Calculations on EuPdAl4 (Cmcm) with r²SCAN yield an E<sub>f</sub> of -0.57 eV per atom.

With r2SCAN+D4, we obtain for PNH<sub>3</sub>Cl<sub>3</sub> (Pmn2<sub>1</sub>) an E<sub>f</sub> of -0.64 eV per atom.